Simulation summary

| compound | space group | case | method | ΔM_tot per vacancy [μB] |
|---|---|---|---|---|
| LaSbO4 | P21/c | neutral Sb vacancy | r2SCAN+rVV10 | 1 |
| Y2Co3Al9 | Cmcm | neutral Co vacancy | r2SCAN | 0.00 |
| V2GeN | P63/mmc | neutral vacant nitrogen site | PBEsol | 0.00 |
| TaCo2Al5 | I4/mmm | neutral Co vacancy | r2SCAN | 0.00 |